Relaxed structures from a DFT study of an ordered monolayer of the sulfonic acid C6H6O3S (R-SO3H → RSO3* + H*, R = phenyl, H* on a surface anion) on bare GaN(10-10)

They can include metastable forms, forms that only their symmetry keeps from distorting, and reference structures, such as a clean host or a free molecule. Many lattices were held, and may come from another functional. Learned potentials proposed many of the starting structures, and made any amorphous part.

A slab (12 C, 24 Ga, 12 H, 24 N, 6 O and 2 S atoms), relaxed in rev-vdW-DF2 with the first 24 atoms held:
80
Lattice="-8.053 1.5158 0 -0.3234 -6.0632 0 0 0 36" pbc="T T F"
N -2.652 -5.104 1
N -7.912 -2.072 1
N -5.12 -0.557 1
Ga -7.057 -3.647 1.248
Ga -4.265 -2.131 1.248
Ga -1.473 -0.616 1.248
Ga -1.551 -3.802 1.797
Ga -6.812 -0.77 1.797
Ga -4.02 0.746 1.797
N -5.271 -3.609 1.881
N -2.479 -2.093 1.881
N -7.74 0.939 1.881
N -1.259 -4.341 3.729
N -6.519 -1.309 3.729
N -3.727 0.207 3.729
Ga -0.334 -6.043 3.779
Ga -5.595 -3.012 3.779
Ga -2.803 -1.496 3.779
Ga -2.953 -4.549 4.622
N -6.677 -4.348 4.649
N -3.885 -2.832 4.649
Ga -8.214 -1.517 4.622
N -1.093 -1.316 4.649
Ga -5.422 -0.001 4.622
N -2.652 -5.1 6.492
Ga -6.981 -3.788 6.522
Ga -4.192 -2.26 6.507
N -7.914 -2.069 6.507
Ga -1.4 -0.754 6.509
N -5.128 -0.548 6.494
Ga -4.359 -5.289 7.403
Ga -1.557 -3.796 7.429
N -5.27 -3.567 7.423
N -2.489 -2.077 7.441
Ga -6.824 -0.746 7.435
N -7.771 0.96 7.426
Ga -8.332 -4.537 9.317
N -1.269 -4.357 9.32
Ga -5.632 -3.037 9.306
Ga -2.791 -1.504 9.278
N -6.506 -1.303 9.313
N -3.722 0.191 9.256
Ga -2.993 -4.537 10.132
N -6.683 -4.32 10.141
Ga -5.474 0.127 10.124
N -3.882 -2.839 10.163
Ga -8.196 -1.54 10.205
N -1.074 -1.347 10.167
H -4.039 -2.58 11.15
H -1.208 -1.075 11.155
O -3.109 -5.049 12.03
O -4.9 -0.282 11.99
O -8.052 -1.827 12.071
S -3.565 -0.12 12.648
O -2.824 -1.365 12.677
O -8.244 -4.155 12.883
O -6.062 -2.97 12.99
S -7.513 -2.91 13.023
H -0.524 -1.786 13.85
H -3.126 -3.804 14.156
C -3.903 0.398 14.296
C -7.979 -2.212 14.601
H -5.079 -1.392 14.632
C -0.421 -2.428 14.725
C -3.715 -4.466 14.793
C -4.684 -0.469 15.067
H -7.424 -4.05 15.599
C -7.817 -3.037 15.72
C -0.784 -1.96 15.993
C -3.991 -4.136 16.122
H -1.189 -0.949 16.092
C -4.955 -0.115 16.388
H -3.597 -3.203 16.531
C -4.766 -4.986 16.913
C -8.171 -2.554 16.979
H -5.58 -0.77 17.001
C -0.635 -2.777 17.116
H -4.983 -4.713 17.949
H -8.053 -3.196 17.856
H -0.925 -2.406 18.103

A slab (12 C, 24 Ga, 12 H, 24 N, 6 O and 2 S atoms), relaxed in rev-vdW-DF2 with the first 24 atoms held:
80
Lattice="8.3763 4.5474 0 -2.4687 4.5474 0 0 0 36" pbc="T T F"
N 0.464 2.475 1
N 3.256 3.991 1
N 6.048 5.507 1
Ga 1.319 0.9 1.248
Ga 4.111 2.416 1.248
Ga 6.903 3.932 1.248
Ga -1.228 2.262 1.797
Ga 1.564 3.777 1.797
Ga 4.356 5.293 1.797
N -2.155 3.97 1.881
N 0.637 5.486 1.881
N 3.429 7.002 1.881
N -0.935 1.723 3.729
N 1.857 3.239 3.729
N 4.649 4.754 3.729
Ga -0.011 0.02 3.779
Ga 2.781 1.536 3.779
Ga 5.573 3.052 3.779
Ga 0.163 3.03 4.622
Ga 2.955 4.546 4.622
N -0.769 4.747 4.649
Ga 5.747 6.062 4.622
N 2.023 6.263 4.649
N 4.815 7.778 4.649
Ga 1.392 0.765 6.51
Ga 4.186 2.282 6.513
N 0.47 2.485 6.491
Ga 6.98 3.79 6.519
N 3.249 3.995 6.504
N 6.042 5.506 6.488
Ga 1.555 3.792 7.425
N -2.154 4.002 7.42
Ga 4.349 5.316 7.427
Ga 7.136 6.827 7.402
N 3.402 7.021 7.427
N 0.623 5.511 7.456
N -0.925 1.709 9.239
Ga 2.789 1.524 9.297
Ga 5.646 3.066 9.315
N 1.862 3.232 9.326
N 4.657 4.744 9.296
Ga 5.852 9.064 9.309
Ga 0.138 3.017 10.146
Ga 5.71 6.151 10.123
Ga 2.969 4.572 10.177
N -0.756 4.723 10.177
N 2.033 6.263 10.175
N 4.82 7.774 10.164
H -0.936 4.967 11.165
H 1.902 6.576 11.151
O 0.17 2.172 11.942
O 3.361 4.038 11.988
O 6.282 5.761 12.01
S -1.168 2.178 12.682
O -1.665 3.523 12.838
O 1.246 4.729 12.997
S 2.693 4.849 13.127
O 3.233 6.193 13.191
H 6.772 4.05 13.762
H 2.431 2.068 13.875
C 7.511 6.026 14.269
C 7.196 4.693 14.536
C 3.201 3.967 14.578
C 2.912 2.607 14.693
H -0.116 3.375 14.976
C -0.336 2.338 15.237
H 4.048 5.733 15.464
C 3.832 4.673 15.603
C 7.447 4.211 15.821
C 3.28 1.941 15.86
H 0.614 5.418 15.953
H 4.745 7.718 16.058
C -0.098 1.835 16.514
C 4.175 3.998 16.776
C 7.987 5.046 16.802
C 3.905 2.633 16.901
H 0.33 2.485 17.281
H 4.675 4.538 17.584
H 8.182 4.651 17.803
H 1.725 6.648 17.811

A slab (12 C, 24 Ga, 12 H, 24 N, 6 O and 2 S atoms), relaxed in rev-vdW-DF2 with the first 24 atoms held:
80
Lattice="-8.053 1.5158 0 -0.3234 -6.0632 0 0 0 36" pbc="T T F"
N -2.652 -5.104 1
N -7.912 -2.072 1
N -5.12 -0.557 1
Ga -7.057 -3.647 1.248
Ga -4.265 -2.131 1.248
Ga -1.473 -0.616 1.248
Ga -1.551 -3.802 1.797
Ga -6.812 -0.77 1.797
Ga -4.02 0.746 1.797
N -5.271 -3.609 1.881
N -2.479 -2.093 1.881
N -7.74 0.939 1.881
N -1.259 -4.341 3.729
N -6.519 -1.309 3.729
N -3.727 0.207 3.729
Ga -0.334 -6.043 3.779
Ga -5.595 -3.012 3.779
Ga -2.803 -1.496 3.779
Ga -2.953 -4.549 4.622
N -6.677 -4.348 4.649
N -3.885 -2.832 4.649
Ga -8.214 -1.517 4.622
N -1.093 -1.316 4.649
Ga -5.422 -0.001 4.622
N -2.665 -5.1 6.502
Ga -6.978 -3.79 6.521
Ga -4.192 -2.267 6.514
N -7.914 -2.072 6.481
Ga -1.403 -0.749 6.511
N -5.114 -0.546 6.494
Ga -4.36 -5.298 7.442
Ga -1.555 -3.787 7.404
N -5.27 -3.579 7.437
Ga -6.822 -0.749 7.401
N -7.769 0.958 7.424
N -2.494 -2.066 7.455
N -6.507 -1.314 9.236
Ga -8.326 -4.532 9.313
N -1.253 -4.351 9.258
Ga -5.633 -3.053 9.321
Ga -2.802 -1.502 9.302
N -3.727 0.195 9.35
Ga -8.193 -1.536 10.117
Ga -2.939 -4.522 10.163
N -6.687 -4.333 10.183
N -3.879 -2.845 10.191
N -1.074 -1.353 10.177
Ga -5.507 0.092 10.155
H -4.057 -2.57 11.17
H -1.209 -1.069 11.161
O -2.203 -4.907 11.902
O -5.552 -0.888 11.915
O -7.765 -1.957 11.975
S -6.788 -1.097 12.743
O -4.427 -4.706 12.867
S -3.149 -5.384 13.017
O -2.827 -0.774 13.057
O -7.401 0.116 13.226
H -7.5 -3.772 13.578
H -1.849 -2.856 13.68
C -6.267 -2.081 14.106
C -6.816 -3.342 14.307
C -2.377 -4.794 14.503
C -1.838 -3.507 14.555
H -4.932 -0.523 14.797
C -5.35 -1.511 14.996
C -6.45 -4.048 15.454
H -2.486 -0.568 15.54
C -2.386 -5.629 15.622
H -6.558 1.026 15.624
C -1.262 -3.072 15.75
H -0.787 -2.088 15.783
C -4.98 -2.241 16.124
C -5.535 -3.505 16.356
C -1.834 -5.168 16.818
H -4.252 -1.825 16.825
C -1.264 -3.894 16.879
H -5.241 -4.071 17.243
H -1.508 0.246 17.698
H -0.801 -3.547 17.806

A slab (6 C, 16 Ga, 6 H, 16 N, 3 O and 1 S atoms), relaxed in rev-vdW-DF2 with the first 16 atoms held:
48
Lattice="0.3234 6.0632 0 -5.2608 3.0316 0 0 0 36" pbc="T T F"
N -4.797 5.507 1
N -2.005 7.022 1
Ga -3.942 3.932 1.248
Ga -1.15 5.448 1.248
Ga -1.228 2.262 1.797
Ga -3.697 6.809 1.797
N -2.155 3.97 1.881
N -4.624 8.518 1.881
N -0.935 1.723 3.729
N -3.404 6.27 3.729
Ga -0.011 0.02 3.779
Ga -2.48 4.567 3.779
N -3.561 3.231 4.649
N -0.769 4.747 4.649
Ga -5.098 6.062 4.622
Ga -2.306 7.578 4.622
Ga -3.869 3.8 6.511
Ga -1.071 5.305 6.52
N -4.799 5.517 6.495
N -2.01 7.019 6.494
Ga -1.245 2.285 7.398
N -2.183 3.998 7.438
Ga -3.704 6.824 7.43
N -4.622 8.544 7.432
N -0.928 1.712 9.241
Ga -2.42 4.571 9.327
Ga 0.285 6.042 9.304
N -3.405 6.254 9.337
Ga -2.609 1.522 10.138
Ga 0.081 3.122 10.105
N -3.549 3.21 10.178
N -0.768 4.768 10.2
H -3.704 3.502 11.155
O 0.104 2.303 11.955
O -1.78 7.25 12.014
H -0.044 5.259 12.485
S -1.087 1.959 12.824
O -1.649 3.084 13.524
C 0.263 5.581 13.489
C -0.4 0.791 13.953
H -3.99 6.777 13.986
C -4.288 7.767 14.34
C -0.086 1.226 15.243
H -0.378 2.227 15.566
C -3.948 8.188 15.628
C -4.65 3.39 16.085
H -3.378 7.521 16.281
H -4.39 3.711 17.096

A slab (6 C, 16 Ga, 6 H, 16 N, 3 O and 1 S atoms), relaxed in rev-vdW-DF2 with the first 16 atoms held:
48
Lattice="5.5842 3.0316 0 -2.4687 4.5474 0 0 0 36" pbc="T T F"
N 0.464 2.475 1
N 3.256 3.991 1
Ga 1.319 0.9 1.248
Ga 4.111 2.416 1.248
Ga -1.228 2.262 1.797
Ga 1.564 3.777 1.797
N -2.155 3.97 1.881
N 0.637 5.486 1.881
N -0.935 1.723 3.729
N 1.857 3.239 3.729
Ga -0.011 0.02 3.779
Ga 2.781 1.536 3.779
Ga 0.163 3.03 4.622
Ga 2.955 4.546 4.622
N -0.769 4.747 4.649
N 2.023 6.263 4.649
Ga 1.396 0.767 6.512
N 0.471 2.486 6.495
N 3.249 3.988 6.496
Ga 1.715 6.818 6.519
Ga -1.237 2.28 7.394
Ga 1.557 3.8 7.434
N -2.16 3.997 7.419
N 0.612 5.508 7.445
N -0.925 1.705 9.245
N 1.873 3.231 9.339
Ga 0.381 6.09 9.336
Ga 3.062 7.543 9.295
Ga 0.131 3.046 10.096
Ga 2.936 4.652 10.13
N -0.77 4.739 10.155
N 2.031 6.264 10.199
H -0.939 4.949 11.151
O 0.09 2.564 12.012
O 3.593 4.234 12.026
S -0.698 1.476 12.714
O 0.132 0.32 12.955
H 2.319 5.122 13.899
C -1.143 2.2 14.267
C 3.101 5.409 14.604
H 0.934 2.442 14.829
C -0.108 2.593 15.122
C 2.791 5.993 15.834
H 1.744 6.151 16.104
C -0.433 3.186 16.34
C -1.774 3.37 16.695
H 0.364 3.509 17.014
H -2.025 3.844 17.648

A slab (6 C, 16 Ga, 6 H, 16 N, 3 O and 1 S atoms), relaxed in rev-vdW-DF2 with the first 16 atoms held:
48
Lattice="0.3234 6.0632 0 -5.2608 3.0316 0 0 0 36" pbc="T T F"
N -4.797 5.507 1
N -2.005 7.022 1
Ga -3.942 3.932 1.248
Ga -1.15 5.448 1.248
Ga -1.228 2.262 1.797
Ga -3.697 6.809 1.797
N -2.155 3.97 1.881
N -4.624 8.518 1.881
N -0.935 1.723 3.729
N -3.404 6.27 3.729
Ga -0.011 0.02 3.779
Ga -2.48 4.567 3.779
N -3.561 3.231 4.649
N -0.769 4.747 4.649
Ga -5.098 6.062 4.622
Ga -2.306 7.578 4.622
Ga -3.864 3.788 6.521
Ga -1.076 5.316 6.511
N -4.792 5.508 6.495
N -2.014 7.028 6.495
Ga -1.239 2.285 7.4
N -2.16 4.009 7.437
Ga -3.707 6.823 7.431
N -4.644 8.531 7.433
N -0.936 1.703 9.242
Ga -5.215 3.05 9.308
Ga -2.507 4.525 9.322
N -3.396 6.261 9.338
Ga -2.669 1.632 10.105
Ga 0.137 3.007 10.141
N -3.57 3.249 10.2
N -0.751 4.723 10.179
H -0.895 5.018 11.157
O 0.096 2.39 12.004
O -1.724 7.199 11.962
H -2.816 3.755 12.481
S -0.903 1.594 12.822
O -0.287 0.511 13.537
C -2.395 3.795 13.493
C -1.532 2.798 13.956
H -3.389 5.63 14.01
C -2.735 4.83 14.364
C -1.034 2.789 15.262
H -0.367 1.987 15.584
C -2.238 4.849 15.668
C -1.402 3.824 16.122
H -2.503 5.672 16.336
H -1.023 3.836 17.146

A slab (12 C, 40 Ga, 12 H, 40 N, 6 O and 2 S atoms), relaxed in rev-vdW-DF2 with the first 40 atoms held:
112
Lattice="-13.6372 -1.5158 0 -0.3234 -6.0632 0 0 0 36" pbc="T T F"
N -5.444 -6.62 1
N -13.497 -5.104 1
N -2.652 -5.104 1
N -10.705 -3.588 1
N -7.912 -2.072 1
Ga -12.642 -6.679 1.248
Ga -9.85 -5.163 1.248
Ga -7.057 -3.647 1.248
Ga -4.265 -2.131 1.248
Ga -1.473 -0.616 1.248
Ga -4.343 -5.317 1.797
Ga -12.396 -3.802 1.797
Ga -1.551 -3.802 1.797
Ga -9.604 -2.286 1.797
Ga -6.812 -0.77 1.797
N -10.855 -6.64 1.881
N -8.063 -5.125 1.881
N -5.271 -3.609 1.881
N -13.324 -2.093 1.881
N -2.479 -2.093 1.881
N -4.051 -5.856 3.729
N -12.104 -4.341 3.729
N -1.259 -4.341 3.729
N -9.312 -2.825 3.729
N -6.519 -1.309 3.729
Ga -11.179 -6.043 3.779
Ga -0.334 -6.043 3.779
Ga -8.387 -4.527 3.779
Ga -5.595 -3.012 3.779
Ga -2.803 -1.496 3.779
N -12.261 -7.38 4.649
Ga -5.745 -6.065 4.622
N -9.469 -5.864 4.649
Ga -2.953 -4.549 4.622
N -6.677 -4.348 4.649
Ga -11.006 -3.033 4.622
Ga -0.161 -3.033 4.622
N -3.885 -2.832 4.649
Ga -8.214 -1.517 4.622
N -1.093 -1.316 4.649
Ga -12.564 -6.814 6.517
N -5.448 -6.626 6.487
Ga -9.778 -5.309 6.521
N -13.493 -5.096 6.491
N -2.647 -5.096 6.505
Ga -6.993 -3.783 6.508
N -10.697 -3.585 6.499
Ga -4.182 -2.277 6.518
N -7.928 -2.07 6.498
Ga -1.392 -0.754 6.523
Ga -7.156 -6.808 7.39
N -10.873 -6.628 7.448
Ga -4.358 -5.311 7.394
N -8.079 -5.089 7.44
Ga -12.401 -3.776 7.409
Ga -1.552 -3.761 7.409
N -5.294 -3.601 7.413
Ga -9.616 -2.274 7.445
N -13.326 -2.056 7.44
N -2.493 -2.058 7.433
N -6.52 -1.326 9.232
Ga -11.122 -6.05 9.329
N -4.05 -5.878 9.302
Ga -8.431 -4.589 9.332
N -12.092 -4.359 9.253
N -1.23 -4.341 9.314
Ga -5.554 -3.01 9.274
Ga -0.051 -0.024 9.327
N -9.306 -2.846 9.365
Ga -2.761 -1.522 9.375
Ga -3.023 -4.409 9.957
Ga -5.775 -6.064 10.093
N -6.667 -4.362 10.132
Ga -0.198 -2.906 10.115
Ga -8.228 -1.429 10.133
N -9.469 -5.88 10.236
Ga -11.039 -3.048 10.167
N -3.905 -2.823 10.167
N -11.93 -1.337 10.186
N -1.099 -1.29 10.222
H -6.795 -4.082 11.114
H -12.425 -7.105 11.158
O -13.179 -4.979 11.929
O -5.857 -6.447 12.004
O -7.376 -2.042 11.957
O -11.107 -3.634 12.063
H -10.222 -6.118 12.541
H -3.47 -1.396 12.739
S -12.304 -4.141 12.839
S -6.353 -1.35 12.821
C -3.818 -2.309 13.221
C -5.185 -2.575 13.349
C -10.698 -6.25 13.521
O -13.019 -3.111 13.543
H -1.832 -3.047 13.582
C -2.9 -3.247 13.693
C -5.651 -3.752 13.943
O -7.253 -6.776 13.976
C -11.672 -5.349 13.959
H -6.721 -3.957 14.031
H -9.272 -1.959 14.038
C -3.35 -4.433 14.281
C -4.72 -4.68 14.41
C -10.025 -1.241 14.364
H -2.627 -5.172 14.635
H -5.078 -5.605 14.865
C -12.281 -5.455 15.212
H -13.034 -4.726 15.516
C -10.631 -1.374 15.615
C -11.908 -6.51 16.044
H -10.355 -2.208 16.264
H -12.371 -6.613 17.027

A slab (12 C, 40 Ga, 12 H, 40 N, 6 O and 2 S atoms), relaxed in rev-vdW-DF2 with the first 40 atoms held:
112
Lattice="-2.1454 10.6106 0 -8.053 1.5158 0 0 0 36" pbc="T T F"
N -2.328 0.959 1
N -7.589 3.991 1
N -4.797 5.507 1
N -2.005 7.022 1
N -7.266 10.054 1
Ga -6.734 2.416 1.248
Ga -3.942 3.932 1.248
Ga -1.15 5.448 1.248
Ga -6.411 8.479 1.248
Ga -3.619 9.995 1.248
Ga -1.228 2.262 1.797
Ga -6.489 5.293 1.797
Ga -3.697 6.809 1.797
Ga -8.957 9.841 1.797
Ga -6.165 11.357 1.797
N -4.948 2.455 1.881
N -2.155 3.97 1.881
N -7.416 7.002 1.881
N -4.624 8.518 1.881
N -9.885 11.549 1.881
N -0.935 1.723 3.729
N -6.196 4.754 3.729
N -3.404 6.27 3.729
N -8.665 9.302 3.729
N -5.873 10.818 3.729
Ga -0.011 0.02 3.779
Ga -5.272 3.052 3.779
Ga -2.48 4.567 3.779
Ga -7.74 7.599 3.779
Ga -4.948 9.115 3.779
Ga -2.63 1.514 4.622
N -6.354 1.715 4.649
N -3.561 3.231 4.649
Ga -7.89 4.546 4.622
Ga -5.098 6.062 4.622
N -8.822 6.263 4.649
Ga -2.306 7.578 4.622
N -6.03 7.778 4.649
N -3.238 9.294 4.649
Ga -7.567 10.609 4.622
N -2.336 0.962 6.495
Ga -6.648 2.277 6.523
Ga -3.87 3.791 6.516
N -7.583 3.996 6.497
N -4.81 5.506 6.493
Ga -9.122 6.825 6.515
N -2.006 7.024 6.491
Ga -6.335 8.336 6.52
Ga -3.555 9.857 6.507
N -7.261 10.061 6.516
Ga -4.026 0.789 7.433
Ga -1.238 2.286 7.395
N -4.96 2.493 7.443
N -2.161 3.999 7.418
Ga -6.495 5.303 7.442
Ga -3.717 6.826 7.393
N -7.432 7.023 7.447
N -4.636 8.549 7.439
Ga -8.974 9.856 7.405
N -9.911 11.56 7.41
N -0.923 1.707 9.243
N -3.419 6.241 9.236
Ga -8.023 1.535 9.269
Ga -2.527 4.504 9.293
N -6.184 4.748 9.349
Ga -7.666 7.602 9.331
Ga -4.995 9.059 9.325
N -8.665 9.281 9.32
N -5.841 10.806 9.35
Ga -5.222 3.032 9.396
Ga -7.638 10.751 10.013
Ga -2.629 1.614 10.143
N -6.375 1.73 10.136
Ga -7.922 4.553 10.124
Ga -5.138 6.169 10.134
N -8.823 6.261 10.132
Ga -2.348 7.557 10.095
N -3.224 9.26 10.141
N -3.534 3.222 10.223
N -6.037 7.798 10.253
H -8.984 6.484 11.125
H -3.368 9.587 11.106
O -2.325 6.836 11.939
O -1.686 0.889 11.961
O -4.56 5.758 12.03
O -8.169 4.3 12.069
S -0.683 1.606 12.83
S -3.282 5.988 12.766
C -7.306 2.068 13.037
C -6.059 2.703 13.104
H -5.987 3.79 13.056
H -5.389 7.949 13.108
H -2.491 9.293 13.116
C -8.396 10.524 13.145
H -6.226 10.551 13.139
C -7.141 11.149 13.145
C -9.565 11.292 13.112
C -4.901 1.934 13.171
H -3.928 2.43 13.199
H -8.471 9.434 13.165
O -2.634 4.805 13.256
C -4.763 7.945 14.008
O -1.201 1.978 14.116
C -3.699 7.044 14.121
H -5.825 9.535 15.011
C -4.997 8.826 15.066
H -2.074 6.265 15.312
C -2.881 6.998 15.253
C -4.177 8.809 16.196
C -3.125 7.895 16.293
H -4.362 9.516 17.008
H -2.492 7.876 17.182

A slab (12 C, 40 Ga, 12 H, 40 N, 6 O and 2 S atoms), relaxed in rev-vdW-DF2 with the first 40 atoms held:
112
Lattice="-13.6372 -1.5158 0 -0.3234 -6.0632 0 0 0 36" pbc="T T F"
N -5.444 -6.62 1
N -13.497 -5.104 1
N -2.652 -5.104 1
N -10.705 -3.588 1
N -7.912 -2.072 1
Ga -12.642 -6.679 1.248
Ga -9.85 -5.163 1.248
Ga -7.057 -3.647 1.248
Ga -4.265 -2.131 1.248
Ga -1.473 -0.616 1.248
Ga -4.343 -5.317 1.797
Ga -12.396 -3.802 1.797
Ga -1.551 -3.802 1.797
Ga -9.604 -2.286 1.797
Ga -6.812 -0.77 1.797
N -10.855 -6.64 1.881
N -8.063 -5.125 1.881
N -5.271 -3.609 1.881
N -13.324 -2.093 1.881
N -2.479 -2.093 1.881
N -4.051 -5.856 3.729
N -12.104 -4.341 3.729
N -1.259 -4.341 3.729
N -9.312 -2.825 3.729
N -6.519 -1.309 3.729
Ga -11.179 -6.043 3.779
Ga -0.334 -6.043 3.779
Ga -8.387 -4.527 3.779
Ga -5.595 -3.012 3.779
Ga -2.803 -1.496 3.779
N -12.261 -7.38 4.649
Ga -5.745 -6.065 4.622
N -9.469 -5.864 4.649
Ga -2.953 -4.549 4.622
N -6.677 -4.348 4.649
Ga -11.006 -3.033 4.622
Ga -0.161 -3.033 4.622
N -3.885 -2.832 4.649
Ga -8.214 -1.517 4.622
N -1.093 -1.316 4.649
Ga -12.564 -6.812 6.512
N -5.449 -6.628 6.486
Ga -9.774 -5.307 6.522
N -13.492 -5.095 6.488
N -2.651 -5.096 6.507
Ga -6.991 -3.781 6.511
N -10.695 -3.584 6.497
Ga -4.185 -2.281 6.521
N -7.926 -2.068 6.5
Ga -1.395 -0.754 6.523
Ga -7.153 -6.809 7.399
N -10.874 -6.626 7.441
Ga -4.363 -5.315 7.398
N -8.073 -5.087 7.445
Ga -12.401 -3.774 7.403
Ga -1.551 -3.76 7.404
N -5.296 -3.602 7.429
Ga -9.616 -2.271 7.442
N -13.326 -2.055 7.432
N -2.495 -2.06 7.433
N -12.097 -4.351 9.248
N -6.517 -1.327 9.244
Ga -11.129 -6.042 9.316
N -4.059 -5.888 9.303
Ga -8.428 -4.577 9.334
N -1.221 -4.34 9.304
Ga -5.554 -3.014 9.298
Ga -0.044 -0.023 9.317
N -9.304 -2.836 9.359
Ga -2.761 -1.528 9.377
Ga -3.011 -4.428 9.935
Ga -5.771 -6.074 10.126
Ga -0.2 -2.9 10.113
Ga -8.243 -1.407 10.126
N -9.482 -5.86 10.218
N -6.668 -4.37 10.176
Ga -11.037 -3.047 10.163
N -3.889 -2.842 10.176
N -11.927 -1.335 10.18
N -1.098 -1.282 10.209
H -12.425 -7.104 11.152
H -6.818 -4.08 11.154
O -13.2 -4.963 11.928
O -5.73 -6.644 12.007
O -7.5 -1.907 11.963
O -11.112 -3.644 12.055
H -4.145 -2.724 12.435
H -10.24 -6.119 12.49
S -12.309 -4.142 12.838
S -6.532 -1.145 12.844
C -4.615 -3.038 13.373
C -10.723 -6.279 13.462
O -12.997 -3.11 13.563
O -7.489 -6.228 13.682
H -3.184 -4.599 13.794
C -5.776 -2.408 13.825
C -11.682 -5.38 13.93
H -9.357 -2.045 13.894
C -4.095 -4.093 14.127
C -10.077 -1.312 14.262
C -6.419 -2.791 15.006
C -12.296 -5.524 15.178
C -4.734 -4.503 15.299
H -7.316 -2.265 15.34
H -13.042 -4.797 15.504
C -10.689 -1.484 15.504
C -5.889 -3.852 15.739
H -4.33 -5.34 15.873
C -11.945 -6.617 15.969
H -10.446 -2.359 16.111
H -6.386 -4.175 16.655
H -12.42 -6.754 16.942
